Calculated properties

TiNb (space group Fd-3m) / TM / N(E) within ~0.2 eV of EF 1.966 states/eV per atom / ⟨vF⟩ 3.222 10⁵ m/s
Al5N2As3 (space group R3m), on the lattice of Al5N2P3 / GAM / N(E) within ~0.2 eV of EF 0.071 states/eV per atom
PtNiGeSi (space group Pmm2) / hybrid DFT (HSE06) / N(E) within ~0.2 eV of EF 0.166 states/eV per atom / ⟨vF⟩ 8.178 10⁵ m/s / polycrystalline shear modulus in the Voigt-Reuss-Hill approximation 65.85 GPa / VRH Young's modulus 175.0 GPa / isotropic Poisson ratio (VRH) 0.329 / vL (polycrystal) 4.912 km/s
Sc2RuPt (space group P4/mmm), +3% biaxial strain in the (100) plane, other dimensions held / SOGGA (remark: doubtful) / N(E) within ~0.2 eV of EF 0.242 states/eV per atom / ⟨vF⟩ 5.142 10⁵ m/s
PtZn2In (space group I-4m2), on the lattice of PtAu2In / HSEsol+SOC / N(E) within ~0.2 eV of EF 0.176 states/eV per atom / ⟨vF⟩ 12.01 10⁵ m/s
intermetallic ScTi2Zn6 (space group P6/mmm, No. 191) / DFT (LDA) / N(E) within ~0.2 eV of EF 0.848 states/eV per atom
intermetallic Nb2WMo (space group Cmm2, No. 35) / MS-PBEl / N(E) within ~0.2 eV of EF 0.642 states/eV per atom / ⟨vF⟩ 6.257 10⁵ m/s
intermetallic Mo2Ag2Cu (space group I4mm, No. 107), uniaxial strain ∥ [001]: +0.8% / vdW-DF-cx / N(E) within ~0.2 eV of EF 0.693 states/eV per atom / strain energy 0.562 meV/atom / σ (uniaxial, tension positive) 1.124 GPa
Ca2Cu2PAs (space group P-6m2), +1.6% uniaxial strain along [1-100] / WC+SOC / N(E) within ~0.2 eV of EF 0.143 states/eV per atom
intermetallic HfTa2 (space group P-62m, No. 189) / LDA (VWN) / N(E) within ~0.2 eV of EF 1.491 states/eV per atom
strontium platinum gallium germanide (Sr2Pt2GaGe) (space group P4mm, No. 99) / DFT-PBEsol / N(E) within ~0.2 eV of EF 0.687 states/eV per atom / polycrystalline shear modulus in the Voigt-Reuss-Hill approximation 18.33 GPa / VRH Young's modulus 48.46 GPa / stiffness matrix element C11 92.65 GPa / stiffness matrix element C12 9.66 GPa / stiffness matrix element C13 35.31 GPa
Hf5Ga2C3 (space group R-3m) / TASK / N(E) within ~0.2 eV of EF 0.200 states/eV per atom